Computed values

formula & space group & case & functional & remark & result \\
\hline
InP & - & sulfur-for-phosphorus substitution neighboring an indium vacancy defect, charge 0, spin 1, about Cs symmetry, nucleus: P with 3 In at 2.52 to 2.53 Å, 3.99 Å from the atom with the most spin & DD-PBE0 on HSE06 geometries & the ground state is unsure & net spin on the atom (in its Voronoi cell) 0.085 electrons \\
zircon-type HfSiO$_4$ & - & aluminum-for-silicon substitution neighboring an aluminum-for-silicon substitution, charge -1, spin 1/2, about Cs symmetry, nucleus: Si with 4 O at 1.62 to 1.63 Å, 3.95 Å from the atom with the most spin & r2SCAN on HSE06 geometries & this charge is never the stable one & net spin on the atom (in its Voronoi cell) 0.000 electrons \\
A-La$_2$O$_3$ & - & fluorine-for-oxygen substitution neighboring a hafnium-for-lanthanum substitution, charge -1, spin 1/2, on the O site with 6 La at a mean 2.73 Å, about C1 symmetry, nucleus: La with 7 O at 2.39 to 2.99 Å, 3.75 Å from the atom with the most spin & DD-PBE0 on HSE06 geometries & the cell is far too small for this state & net spin on the atom (in its Voronoi cell) 0.115 electrons \\
ferroelectric orthorhombic HfO$_2$ & - & magnesium-for-hafnium substitution neighboring an oxygen vacancy defect, charge +1, spin 1/2, on the O site with 3 Hf at a mean 2.10 Å, about C1 symmetry, nucleus: Hf with 7 O at 2.04 to 2.24 Å, 2.24 Å from the atom with the most spin & DD-PBE0 on HSE06 geometries & this charge is never the stable one; the electron may be partly the host's own & net spin on the atom (in its Voronoi cell) -0.011 electrons \\
Ge & - & substitutional indium neighboring substitutional nitrogen, at the measured lattice, charge -1, spin 1/2, about C3v symmetry, nucleus: Ge with 4 Ge at 2.44 to 2.50 Å, 2.5 Å from the atom with the most spin, mean of 6 alike & r2SCAN on HSE06 geometries & the cell is far too small for this state; sensitive to the k-mesh & net spin on the atom (in its Voronoi cell) 0.020 electrons \\
low quartz (SiO$_2$) & - & hafnium-for-silicon substitution neighboring interstitial copper, charge 0, spin 1/2, about C1 symmetry, nucleus: Hf with 4 O at 1.93 to 1.98 Å and 1 Cu at 2.61 Å, part of the defect, 2.61 Å from the atom with the most spin & r2SCAN on HSE06 geometries & this charge is never the stable one & net spin on the atom (in its Voronoi cell) 0.178 electrons \\
monoclinic ZrO2 & P21/c & Mg on Zr's site next to a vacancy of O, charge -1, spin 1/2, on the O site with 3 Zr at a mean 2.09 Å, about C1 symmetry, nucleus: Zr with 6 O at 2.04 to 2.26 Å, with the most spin & DD-PBE0 on HSE06 geometries & - & net spin on the atom (in its Voronoi cell) 0.362 electrons \\
4H-SiC & - & vanadium-for-silicon substitution neighboring interstitial hydrogen, 4H polytype, charge -1, spin 1/2, on the hexagonal site of Si, about Cs symmetry, nucleus: V with 1 H at 1.66 Å and 4 C at 1.97 to 2.07 Å, part of the defect and with the most spin & HSE06 & a mean over unlike nuclei or directions & net spin on the atom (in its Voronoi cell) 0.987 electrons; net s spin on the atom (in its PAW sphere) 0.009 electrons; net p spin on the atom (in its PAW sphere) 0.004 electrons; net d spin on the atom (in its PAW sphere) 0.981 electrons \\
zinc blende Si$_{0.5}$Ge$_{0.5}$ & - & phosphorus-for-germanium substitution neighboring interstitial oxygen, an ordered alloy, charge 0, spin 1/2, about Cs symmetry, nucleus: P with 1 O at 1.59 Å and 3 Si at 2.31 to 2.32 Å, part of the defect and with the most spin & DD-PBE0 on HSE06 geometries & this charge is never the stable one; probably depends on the cell's size; sensitive to the k-mesh & net spin on the atom (in its Voronoi cell) 0.103 electrons \\
ordered Hf$_{0.5}$Zr$_{0.5}$O$_2$ & Pc & yttrium-for-zirconium substitution neighboring an oxygen vacancy defect, polar orthorhombic phase, Hf and Zr in alternate (001) planes, charge 0, spin 1/2, on the O site with 1 Hf and 2 Zr at a mean 2.11 Å, about C1 symmetry, nucleus: O with 2 Zr at 2.10 to 2.36 Å and 2 Hf at 2.17 to 2.20 Å, 2.2 Å from the atom with the most spin & r2SCAN on HSE06 geometries & - & net spin on the atom (in its Voronoi cell) 0.072 electrons \\
diamond cubic Si & Fd-3m & Au on Si's site next to Sb on Si's site, charge 0, spin 1, about C3v symmetry, nucleus: Si with 4 Si at 2.36 Å, 5.9 Å from the atom with the most spin, mean of 6 alike & DD-PBE0 on HSE06 geometries & the ground state is unsure & net spin on the atom (in its Voronoi cell) 0.034 electrons \\
α-Al2O3 & R-3c & Ag on Al's site, charge 0, spin 1, about C3 symmetry, nucleus: Al with 6 O at 1.82 to 1.99 Å, 3.25 Å from the atom with the most spin, mean of 3 alike & r2SCAN on HSE06 geometries & - & net spin on the atom (in its Voronoi cell) 0.000 electrons \\
zinc-blende GaP & F-43m & Mg on Ga's site next to O on P's site, charge -1, spin 1/2, about Cs symmetry, nucleus: Ga with 4 P at 2.35 to 2.36 Å, 3.87 Å from the atom with the most spin, mean of 2 alike & r2SCAN on HSE06 geometries & - & net spin on the atom (in its Voronoi cell) 0.027 electrons \\
sinoite (Si$_2$N$_2$O) & - & boron-for-silicon substitution neighboring antisite oxygen on the nitrogen sublattice, charge +1, spin 1/2, about C1 symmetry, nucleus: Si with 1 O at 1.61 Å and 3 N at 1.70 to 1.84 Å, 1.84 Å from the atom with the most spin & HSE06 & - & net spin on the atom (in its Voronoi cell) -0.007 electrons; net s spin on the atom (in its PAW sphere) -0.003 electrons; net p spin on the atom (in its PAW sphere) -0.009 electrons \\
alpha-quartz GeO$_2$ & - & hafnium-for-germanium substitution neighboring a phosphorus-for-germanium substitution, charge 0, spin 1/2, about C1 symmetry, nucleus: Hf with 5 O at 1.92 to 2.23 Å, part of the defect, 4.63 Å from the atom with the most spin & PBEsol on HSE06 geometries & this charge is never the stable one & net spin on the atom (in its Voronoi cell) 0.006 electrons \\
cubic Y$_2$O$_3$ & - & titanium-for-yttrium substitution, charge +2, spin 1/2, on the Y site with 6 O at a mean 2.28 Å, about C1 symmetry, nucleus: Y with 6 O at 2.21 to 2.40 Å, 2.25 Å from the atom with the most spin & PBEsol on HSE06 geometries & - & net spin on the atom (in its Voronoi cell) -0.010 electrons \\